Simulation summary

crystal, space group, case, method, remark, mean phonon-defect scattering rate from the force-constant change alone (2 THz) [ns⁻¹], mean phonon-defect scattering rate from the force-constant change alone (3 THz) [ns⁻¹], mean phonon-defect scattering rate from the force-constant change alone (4 THz) [ns⁻¹], mean phonon-defect scattering rate from the force-constant change alone (6 THz) [ns⁻¹], mean phonon-defect scattering rate from the force-constant change alone (8 THz) [ns⁻¹], mean phonon-defect scattering rate from the force-constant change alone (12 THz) [ns⁻¹]
4H-carborundum, #186, "Cu_i center, 4H polytype, charge +1, no free-carrier scattering, 1e20 defects/cm³", PBEsol (partly with r2SCAN force constants) + T-matrix and Boltzmann transport, "the same calculation in r2SCAN missed its lab check on dopants that give free carriers; the defect's scattering is probably a little low; from a small supercell, whose images affect the defect strongly", 0.081, 0.45, 1.7, 13, 63, 93